DFT results

* beta-germanium(IV) nitride (0001) surface (space group P6<sub>3</sub>/m), thickness t = 7.7 Å: DFT-LDA (remark: doubtful: it includes the strain energy of another functional's geometry) surface energy σ 2.36 J m⁻²
* InGaSSe (space group P3m1), nanosheet, number of layers: 2: PBE+D3(BJ) (remark: doubtful) ionization potential (IP) 6.15 eV
* AgInSe<sub>2</sub> (silver indium diselenide) (space group P4/nmm): PET-OMat-S (machine-learned potential) formation energy -0.29 eV atom⁻¹ [observed: AgInSe2 (I-42d): formation enthalpy -241.8 kJ/mol]
* MnP-type nickel monosilicide (110) surface (space group Pnma), thickness t = 5.6 Å: DFT (PBEsol) density of states within about 0.2 eV of the Fermi energy 0.509 states/eV per atom
* ScAlO<sub>3</sub> (scandium aluminate) (space group R3c): DFT (PBEsol) lowest ω<sub>opt</sub>(Γ) (< 0 if imaginary) 236.0 cm⁻¹, mean clamped-ion dielectric constant 4.228, n<sub>∞</sub> (orientational average) 2.056, birefringence Δn (n<sub>e</sub> − n<sub>o</sub>) -0.061
* AsPTe<sub>3</sub> (space group C2/m), nanosheet, number of layers: 3: HSE06@PBE calculated bandgap 0.65 eV
* MgAu, (110) thin film, approximately 9 Å thick: DFT (PBE) density of states within about 0.2 eV of the Fermi energy 0.367 states/eV per atom
* In5P2As2Sb (space group I-4m2), (100) surface, 4.3 Å film: DFT (PBE) (remark: doubtful: it includes the strain energy of another functional's geometry) surface energy σ 0.40 J m⁻²
* Pb<sub>4</sub>TeSe<sub>3</sub> (space group R3m): DFT-LDA formation energy -0.45 eV atom⁻¹
* KBiS2 (space group R-3m), (11-20) surface, 10.2 Å film: DFT-LDA electron affinity 3.47 eV
* Al<sub>3</sub>GaF<sub>12</sub> (space group Im-3m): PET-MAD-S 1.6 (machine-learned potential) polycrystalline transverse sound velocity 4.777 km/s, Debye temperature derived from elastic moduli 689.1 K
* Cs<sub>2</sub>PdCl<sub>4</sub> (cesium tetrachloropalladate(II)) (space group P4/mmm), In<sub>Pd</sub>, 1 out of 4: DFT (PBEsol) calculated largest energy gap near the Fermi level 1.396 eV, calculated gap between the highest occupied and lowest unoccupied levels 0.270 eV